First-principles data

| crystal | symmetry | system | theory | bulk modulus [GPa] |
|---|---|---|---|---|
| CrZn12 | Im-3 | nonmagnetic calculation | r²SCAN | 92 |